Computed values

Within r²SCAN ΔSCF on r²SCAN+rVV10 geometries, a surface Ru atom (bonded to 9 Ru, and to Ta of the adsorbate; level with the adsorbate-free surface's top heavy atom) beside intact adsorbed Ta(NMe2)5 on bare Ru(0001) (coverage 0.99 per nm²) (remark: its lab check passed, but had no case like this; at best metastable, as a reacted form is lower) is found to have an EB(Ru 3d5/2) (EF = 0, calibrated to one experimental line) of 279.47 eV, a ΔBE(Ru 3d5/2) vs. the substrate peak of -0.52 eV, a Ru 3d5/2 XPS shift due to initial-state effects, measured from the substrate's own peak of -0.51 eV and a core-hole screening contribution to the Ru 3d5/2 BE shift relative to the substrate signal of -0.01 eV.